First-principles data

compound	case	theory	strain energy [meV/atom]	⟨σ<sub>∥</sub>⟩ (tension positive) [GPa]
D019 trititanium aluminide	(11-20) biaxial strain, ε = +0.5%	r2SCAN+D3(BJ)-ATM	0.550	1.126